[r2SCAN] SrPtPoO6 [P312], (11-20) surface plane, 10.8 Å slab (remark: doubtful: the cell isn't fully relaxed): surface energy = 1.4 J/m2
[PBEsol] intermetallic Ca3Pt4Ga2 [C2/m], (001) surface plane, 16.9 Å slab: surface energy = 1.1 J/m2
[BLYP] intermetallic Sc4IrCoNi2 [R-3m], (11-20) surface plane, 4.4 Å slab (remark: doubtful: it includes the strain energy of another functional's geometry): surface energy = 1.2 J/m2
[PET-OMat-S (machine-learned potential)] BaSrCdPBi [Cmc21], (100) surface plane, 6.9 Å slab: surface energy = 0.5 J/m2
[vdW-DF2] copper tin bismuth telluride CuSnBiTe3 [P21/m], (010) surface plane, 8.5 Å slab (remark: doubtful: it includes the strain energy of another functional's geometry): surface energy = 0.2 J/m2
[PET-OMat-S (machine-learned potential)] FePt4 [I4/m], (100) surface, 9.2 Å film: surface energy = 2.5 J/m2
[r2SCAN] Ag2HgGeSSe3 [Cm], (010) surface plane, 4.1 Å slab: surface energy = 0.4 J/m2
[r2SCAN] Ta2Pt [I4/mcm], (100) surface, 12.7 Å film: surface energy = 2.8 J/m2
[r2SCAN] CdZn4S2Se3 [R3m], (11-20) surface plane, 4.0 Å slab: surface energy = 0.4 J/m2
[HSE06] intermetallic Au5Zn2Al2 [C2/m], (001) surface plane, 5.2 Å slab (remark: doubtful: it includes the strain energy of another functional's geometry): surface energy = 0.6 J/m2
[r2SCAN] NbWGe2Si2 [C2/m], (100) surface plane, 4.1 Å slab: surface energy = 1.7 J/m2
[TM] barium iridium oxide Ba2IrO4 [I4/mmm], (001) surface plane, 19.8 Å slab (remark: doubtful: it includes the strain energy of another functional's geometry): surface energy = 0.5 J/m2
[PBEsol] intermetallic LiLaSn2 [Cmcm], (001) surface plane, 11.3 Å slab: surface energy = 0.7 J/m2
[rigid-ion Morse (force field)] calcium aluminum oxide Ca3Al2O6 [I4/mmm], (101) surface plane, 3.6 Å slab: surface energy = 1.2 J/m2
[LDA] In2S2Se [C2/c], (001) surface plane, 8.9 Å slab (remark: doubtful: it includes the strain energy of another functional's geometry): surface energy = 0.1 J/m2
[PBEsol] tantalum tungsten molybdenum carbide TaWMo2C4 [P3m1], (11-20) surface plane, 4.4 Å slab: surface energy = 3.7 J/m2
[PBEsol] Sc4RhNi2 [R-3m], (0001) surface, 21.6 Å film: surface energy = 1.1 J/m2
[optB88-vdW] intermetallic ScHfIr2 [P4/mmm], (110) surface plane, 8.8 Å slab (remark: doubtful: it includes the strain energy of another functional's geometry): surface energy = 2.0 J/m2
[r2SCAN] hafnium telluride Hf2Te3 [P21/m], (100) surface plane, 13.9 Å slab: surface energy = 0.6 J/m2
[r2SCAN] intermetallic Ca2Zn3Al [Cm], (010) surface plane, 4.5 Å slab: surface energy = 1.0 J/m2
[r2SCAN+SOC] PtAgBi2 [P-3m1], (10-10) surface, 3.8 Å film: surface energy = 0.4 J/m2
[PBEsol] B8 BaO, (11-20) surface plane, 7.5 Å slab: surface energy = 0.5 J/m2
[BEEF-vdW] Bi3Sb2Te2 [C2/m], (110) surface plane, 8.5 Å slab (remark: doubtful: it includes the strain energy of another functional's geometry): surface energy = 0.3 J/m2
[HSE06] Ni7Ge2Si [I4/mmm], (100) surface plane, 3.6 Å slab (remark: doubtful: it includes the strain energy of another functional's geometry): surface energy = 1.7 J/m2
[r2SCAN] intermetallic Fe2Pt3 [Fdd2], (100) surface plane, 4.6 Å slab: surface energy = 1.6 J/m2
[PBEsol] orthorhombic NiGe [Pnma], (001) surface, 11.5 Å film: surface energy = 1.7 J/m2
[PBEsol] Pd4Ni2Ge2Si [Amm2], (010) surface plane, 21.7 Å slab: surface energy = 1.8 J/m2
[PBEsol] RbFeO6I [P312], (11-20) surface plane, 10.1 Å slab: surface energy = 0.8 J/m2
[PET-OMAD-S (machine-learned potential)] intermetallic La2Y3 [R-3m], (11-20) surface plane, 3.6 Å slab (remark: doubtful: the cells may differ in a second way, such as a distortion that only some of them made, so their differences needn't come from the stated change): surface energy = 1.0 J/m2
[r2SCAN] intermetallic WPt3Cu2 [P4/mmm], (101) surface plane, 5.4 Å slab: surface energy = 2.0 J/m2
[BLYP] Hf2GaN [R-3m], (11-20) surface, 4.8 Å film (remark: doubtful: it includes the strain energy of another functional's geometry): surface energy = 1.5 J/m2
[PET-OMat-S (machine-learned potential)] Ir4Zn5 [I4/mmm], (110) surface, 22.5 Å film: surface energy = 2.0 J/m2